hydroxylated rutile SnO2(110), with 4.7 terminal OH and 4.7 bridging OH per nm², after replacing 2.3 OH per nm² by F, reaction OH(surface) + 1/2 F2(g) → F(surface) + 1/2 O2(g) + 1/2 H2(g), 1.29 nm² cell by HSE06//r2SCAN+rVV10 (remark: not checked against measurements; sensitive to the slab's thickness) => ΔEr averaged over coverage from 0 to this value -0.55 eV
reaction Ru(cymene)(chd)* + O* → Ru(chd)* + cyclo[C(CH(CH3)2)CHCHC(CH3)(O)CHCH]* on Ru(10-15), chd: 1,3-cyclohexadiene, cymene: p-cymene by RPBE//rev-vdW-DF2 (remark: the barrier may be far too high, as the path may not begin at the reactant's lowest pose) => activation energy Ea (reference: reactants adsorbed separately) 3.20 eV
clean (111) facet of Cu, reaction Ru(tmm)(CO)3 → Ru(tmm)(CO)2* + CO* (Ru(tmm)(CO)3 = tricarbonyl(trimethylenemethane)ruthenium) at a full inhibitor layer of diethyl sulfide (bound by Et2S → C4H9S* + ½ H2; 2.7 per nm²), less one molecule per cell,, supercell area 1.48 nm², p_gas = 10 Pa by transition-state theory on optB88-vdW//r2SCAN+rVV10 (remark: not checked against measurements; the inhibitors move aside, over an unknown barrier; with estimated vibrations) => Arrhenius activation energy of the surface reaction starting from the adsorbed state at 250 °C 0.47 eV, lg(k/s⁻¹) for the reaction starting from the adsorbed state, 250 °C 8.5, log10 of the reverse rate constant in s⁻¹ at 250 °C 5.3, log10 of the forward rate per site in s⁻¹ at 250 °C, ignoring the reverse reaction -2.0
amorphous Si3N4 with 4.3 NH2 and 4.3 NH per nm², full inhibitor layer of benzenethiol (bound by PhSH + NH2* → C6H5S* + NH3), 1.16 nm² cell, 3.4 molecules per nm² by r2SCAN+rVV10 (remark: this method missed its lab check on layers' densities and losses; one patch of a glass that a learned potential made; the slab has a lower form; this layer may not form) => layer-averaged reaction energy per molecule -0.23 eV, reaction energy for returning the most weakly bound molecule to the layer -0.01 eV
GaSb in F-43m, intrinsic stacking fault on (111), under 3% tensile strain along the plane's normal, counting the work against that constant stress by PBEsol on r2SCAN geometries => potential energy offset for electrons across the fault, cation-face side minus anion-face side -0.022 eV
niobium monophosphide in #109, freestanding 0.66 nm thick membrane with (112) surface orientation, made, asymmetric slab of 6 atomic layers, Nb-terminated top surface, T = 300 K, transport along [1-10] by RPBE on rescaled r2SCAN geometries (remark: not checked against measurements; functionals differ widely on its moments) => width-normalised ballistic conductance for a chemical potential shift of -0.2 eV 2.23 G₀/nm, width-normalised ballistic conductance for a chemical potential shift of -0.1 eV 3.70 G₀/nm, width-normalised ballistic conductance for a chemical potential shift of +0.1 eV 3.89 G₀/nm, width-normalised ballistic conductance for a chemical potential shift of +0.2 eV 3.15 G₀/nm
gas-phase reaction ZnMe(NHtBu) → ZnMe + NHtBu by ωB97M(2)//PBE0-D3(BJ) (remark: not checked against measurements) => bond dissociation enthalpy, ΔH_298 338.9 kJ mol⁻¹
interstitial carbon at the Σ = 9 (221)[1-10] symmetrical tilt grain boundary in RuAl with the CsCl structure, interstitial site of lowest energy, 1 impurity atom per 0.80 nm² by r2SCAN (remark: not checked against measurements) => segregation energy, E_seg, with the solute at an interstitial site in bulk RuAl as reference (negative for attraction) -0.97 eV
two-atom system of uncharged He and Zn in free space, lowest state found, E(AB) − E(A) − E(B) by scalar-relativistic ωB97M-V (remark: not checked against measurements) => interaction energy at a separation of 0.25 Å 791.7 eV, interaction energy at a separation of 0.3 Å 511.7 eV, interaction energy at a separation of 0.35 Å 346.2 eV, interaction energy at a separation of 0.4 Å 244.1 eV, interaction energy at a separation of 0.45 Å 178.4 eV, interaction energy at a separation of 0.5 Å 134.1 eV
N2O adsorbed on hydroxylated monoclinic ZrO2(-111) with 4.5 × 10¹⁴ bridging OH per cm², coverage 0.75 × 10¹⁴ cm⁻², molecular state by r2SCAN+rVV10 => q_ads (Bader, net) -0.01 e, vacuum level shift upon adsorption -0.12 eV
oxygen vacancy near the Al2O3/Al0.25Ga0.75N(0001) interface, 4.7 Å inside the a-Al2O3 layer, measured from interface 2 with the N-face (000-1) of Al0.25Ga0.75N, site bonded to 3 Al atoms by HSE06 (remark: one site in one model; this method missed its lab check; includes rebonding) => ET,vert(+1→0) − EV(Al0.25Ga0.75N) 4.22 eV, structural relaxation energy after vertical charging, q = +1 to q = 0 1.18 eV, ET,vert(0→+1) − EV(Al0.25Ga0.75N) 0.73 eV, structural relaxation energy after vertical charging, q = 0 to q = +1 2.32 eV, ΔQ (+1/0) 5.6 amu^½ Å
MoCp(CO)(NO) adsorbed on Mo(110) precovered with 11.4 O per nm², 1.75 nm² cell by rev-vdW-DF2 (remark: the layer rearranges into a higher form than its reference, and a lower one may exist; the layer has a lower arrangement that the search missed) => nearest-neighbor distance from adsorbate Mo to surface Mo 2.71 Å, minimum bond length from adsorbed-species carbon to surface molybdenum 2.34 Å, minimum bond length from adsorbed-species oxygen to surface molybdenum 2.14 Å, minimum bond length from adsorbed-species nitrogen to surface molybdenum 1.99 Å, max. Mo-C bond length (adsorbate) 2.36 Å, largest C-C bond length inside the adsorbate 1.43 Å
aq. HO2⁻ oxidation of SiH2(OH)-SiH2SiH3 (Si-Si bond, Si cluster model), 3 extra explicit H2O, [etchant] = 1 M, multistep oxidation pathway by ωB97M-V/SMD//B3LYP-D4 (remark: this method missed its lab check) => E_elec(RC) rel. to isolated reactants -72.5 kJ mol⁻¹, electronic energy of the first transition state (Si-O bond formation) relative to the separated reactants -46.7 kJ mol⁻¹, ΔE_elec of the intermediate (adduct) vs. separated reactants -69.4 kJ mol⁻¹, electronic energy of the second transition state relative to the separated reactants (Si-O forms, Si-Si breaks, O-O breaks and H transfer) -48.1 kJ/mol, ΔE_elec of the product complex vs. separated reactants -599.3 kJ mol⁻¹
moly disilicide in #139, structure type C11b, tensile axis [100], superposed hydrostatic tension held at 2 GPa, other stresses relaxed, hydrostatic state taken as zero stress and strain by r2SCAN (remark: past the first instability in r2SCAN) => lateral strain ε_lat parallel to [010] at 15% axial extension -2.9 %, lateral strain ε_lat parallel to [010] at 16.6% axial extension -3.5 %, lateral strain ε_lat parallel to [010] at 17.5% axial extension -4.1 %, lateral strain ε_lat parallel to [010] at 18.1% axial extension -4.5 %, lateral strain ε_lat parallel to [010] at 18.8% axial extension -5.4 %, lateral strain ε_lat parallel to [010] at 20% axial extension -7.2 %
amorphous InGaZnO4 (cooled at 3 K/ps), Zn atom (bonded to 5 O; 2.61 Å from the defect) at interstitial H (charge -1; as a hydroxyl; nearest metals Ga at 2.2 Å, In at 2.5 Å, Zn at 2.6 Å, Ga at 2.7 Å and Ga at 2.8 Å) by HSE06 on r2SCAN geometries (remark: such values missed their lab check; a learned potential made the glass; it may ionize in a larger cell; metals trap two of the electrons, and in HSE06 such forms are almost never as stable as charge +1; includes a lasting rearrangement of the glass) => C_Q(⁶⁷Zn) -26.5 MHz
α-cristobalite SiO2(101) surface with 4.9 single silanols/nm², etch step (*O)3Si(OH) + H2O(g) + NH3(g) → (*O)2Si(OH)2 + *OH + NH3(g) (H2O breaking the Si-O back bond, with NH3 as the proton's relay), supercell cross-section 1.63 nm² by HSE06-D3(BJ)//r2SCAN+rVV10 => computed band gap of the thin slab before the reaction step, including surface states 7.75 eV, vacuum-aligned HOMO level of the starting slab -9.19 eV, lowest unoccupied level of the slab relative to the vacuum level before reaction -1.44 eV, computed post-step slab gap (thin slab, incl. surface states, free of gaseous products) 7.61 eV, vacuum-referenced energy of the slab's highest occupied state after reaction and desorption of any volatile product -9.10 eV, vacuum-aligned lowest unoccupied level of the product slab, free of gaseous products -1.48 eV
WCl2(NH2)⁺ + Cl + 2e⁻ channel in electron ionization of gaseous WCl3(NH2) by CCSD(T)//ωB97X-D3(BJ) (remark: not checked against measurements; a ground state's spin is unsure) => thermochemical threshold Eth(0 K) 11.37 eV
uncovered (110) face of tungsten, surface W atom (bonded to 10 W, and to Cl and Mo of the adsorbate; 0.1 Å above the adsorbate-free surface's top heavy atom; one of 2 alike) beside reacted MoCl5 (split into Cl2Mo (on W) and 3 × Cl (on W)), adsorbed at an areal density of 0.88/nm² by RPBE ΔSCF on r2SCAN+rVV10 geometries (remark: its lab check passed, but had no case like this; other products may be lower) => W 4f7/2 XPS peak position on a Fermi-referenced binding-energy scale calibrated with one measured line 31.38 eV, XPS chemical shift of W 4f7/2 from the substrate component -0.01 eV
the gas-phase reaction SnBr2 → SnBr + Br by CCSD(T)//PBE0-D3(BJ) (remark: spin-orbit coupling is treated only roughly) => bond dissociation enthalpy, ΔH_298 318.3 kJ mol⁻¹
the aqueous cleavage of the Si-O bond of Si(OH)2F-OSi(OH)3 (a cluster model of SiO2) by NH3, 3 further explicit waters, etchant at 1 mol/L, associative path by ωB97M-V/C-PCM//B3LYP-D4 (remark: this method missed its lab check; the change with temperature is unreliable) => log10 of the pseudo-first-order Eyring rate constant per bond in s⁻¹ at 80 °C and 1 mol/L etchant -2.7
wurtzite gallium mononitride in #186, H–As defect pair (H_{i}–As_{N}), charge -1, Cs symmetry, atom: the defect's H, with 3 Ga as neighbours by r2SCAN => single-atom spring constant k_max along the stiffest direction with all other atoms clamped 12.8 eV/Å², on-site force constant along the intermediate principal axis (all other atoms fixed) 6.50 eV/Å², self-force constant along the softest principal axis with the rest of the lattice frozen 5.17 eV/Å², harmonic ZPE(H) − ZPE(D) 78 meV
sodium interstitial in amorphous Ta3N5, midgap Fermi level by PBEsol on r2SCAN geometries (remark: not checked against measurements; a learned potential made the glass) => q of the most stable charge state 1 e
the gas-phase dissociative electron attachment e⁻ + WCl5(OEt) → WCl5 + OEt⁻ by B2GP-PLYP-D3(BJ)//ωB97X-D3(BJ) (remark: not checked against measurements) => thermochemical threshold Eth(0 K) 1.52 eV
NbOI2 monolayer (NbOI2 structure type), under +2% biaxial strain, relaxed from a polar initial structure by PBEsol (remark: not checked against measurements) => valence band maximum with respect to the top-surface vacuum level -5.218 eV, conduction band minimum relative to the top vacuum level -4.397 eV
the gas-phase dissociative ionization e⁻ + SnHI3 → SnHI2⁺ + I + 2 e⁻ by ωB97M-V//ωB97X-D3(BJ) (remark: not checked against measurements) => thermochemical threshold Eth(0 K) 10.03 eV
hydrogenated amorphous silicon nitride (SiN:H) with 20% H (modelled as Si44N62H26), one Ar atom, at one cell's bottleneck, in a ring of 8 Si and 8 N atoms, centred 1.36 Å from the nearest atom of the undisturbed glass, closest contact Ar to H 2.22 Å by r2SCAN on r2SCAN+rVV10 geometries (remark: not checked against measurements; the glass is a bond-switching model) => overall permeation barrier along the optimal minimum-energy path (MEP) through the glass, referenced to the isolated gas species 2.89 eV, Ea for diffusion (highest transition state on the easiest route through the glass vs. the most stable site) 2.42 eV
antipolar orthorhombic (Pbca) ZrO2 doped with 3.12 cat.% Mg, charge-compensated by oxygen vacancies on 1.56% of the O sites, epitaxially strained to the (111) plane of the polar phase at +1% biaxial strain, in its own lowest-energy orientation, single Zr31MgO63 SQS by r2SCAN+rVV10 => volume per cation site 34.19 Å3, mean in-plane stress (tensile positive) 5.0 GPa
wurtzite ZnO with 16.7% Be on the cation sublattice, fully relaxed, single Zn40Be8O48 SQS by LDA (remark: not checked against measurements) => static dielectric constant perpendicular to c at fixed strain 8.84, low-frequency dielectric constant for E ∥ c, clamped cell 9.64
surface reaction CH3NC(CH2)NCH2(a) → CH3NCCH2(a) + CH2N(a) on Si-terminated MnP-structured RhSi(011) (axes b < a < c) by r2SCAN+rVV10//rev-vdW-DF2 (remark: the same calculation in rev-vdW-DF2 missed its lab check) => activation energy from the adsorbed reactant 0.96 eV
bilayer of a-SiO2 on top of a-InGaZnO4, In atom (bonded to 5 O at 2.00 to 2.34 Å; 3.4 Å from the defect's centre; 0.6 Å into the amorphous SiO2 from the interface) at an O vacancy (charge +2; 1.3 Å into the amorphous InGaZnO4 from the interface) in a stack by HSE06 ΔSCF (remark: atoms' shifts narrowly missed their lab check; one small model of the interface; includes a wider rearrangement of the stack; atoms move off their sites; not converged with the cell's size) => In 3d core-level shift relative to the same atom in the defect-free structure 1.43 eV
Pbcn-phase HfO2 with Sn substituting 18.8% of the cations, fully relaxed, single Hf26Sn6O64 SQS by r2SCAN+rVV10 (remark: not checked against measurements) => pseudocubic lattice parameter, shortest axis 4.880 Å, intermediate-length cell edge in the pseudocubic setting 5.202 Å, largest of the three pseudocubic cell lengths 5.709 Å
gaseous LaBr2(NH2), name: amidodibromolanthanum by binary-encounter-Bethe (BEB) theory on Hartree-Fock orbitals with an ωB97M-V threshold (remark: not checked against measurements; Hartree-Fock's electronic state may differ from DFT's) => ionization rate constant Kiz for Maxwellian electrons at Te = 2 eV 6e-16 m³/s, ionization rate constant Kiz for Maxwellian electrons at Te = 3 eV 4.7e-15 m³/s, ionization rate constant Kiz for Maxwellian electrons at Te = 5 eV 2.8e-14 m³/s, ionization rate constant Kiz for Maxwellian electrons at Te = 10 eV 1.3e-13 m³/s